Simulation summary

When TiSnTe₄ (No. 10) is calculated with r2SCAN+rVV10, the mass density is 6.137 g cm⁻³, the average nearest-neighbor distance ⟨d_NN⟩ is 2.810 Å, the lattice constant a is 6.513 Å, the lattice parameter b is 3.898 Å, the c-axis lattice parameter is 7.218 Å and the conventional unit-cell parameter β is 91.27 deg.

When Pd₈Cr (No. 139) (spins ferromagnetic) is calculated with DFT (PBEsol), the lattice constant a is 8.189 Å, the c-axis lattice parameter is 3.845 Å, the mass density is 11.64 g cm⁻³ and the average nearest-neighbor distance ⟨d_NN⟩ is 2.691 Å.

When MgSc2HfO6 (R3) is calculated with r2SCAN meta-GGA, the formation energy from the elements is -3.68 eV atom⁻¹.

We ran HSE06 hybrid DFT on CuGdO₂ (No. 166) and found that its electron band mass is 0.62 m₀.